Calculated properties

ordered ScZrSi₁.₅Ge₀.₅As₂ (space group Fmm2, No. 42) by r²SCAN => volume per atom 18 Å³/atom
tetragonal SiS₂ (space group I-42d, No. 122) by r²SCAN => lowest zone-center optical phonon frequency (negative if imaginary) 124.1 cm⁻¹, average electronic part of the relative permittivity 4.848, directionally averaged long-wavelength refractive index 2.202, birefringence Δn (n_e − n_o) 0.025
TaRu2Al (space group Fm-3m), on the lattice of TaCo2Al by r2SCAN+SOC => DOS within ~0.2 eV of E_F 0.033 states/eV per atom
ordered Ge₀.₉Si₀.₁ (space group I-4, No. 82) by GGA-PBEsol => formation energy 0.0 eV atom⁻¹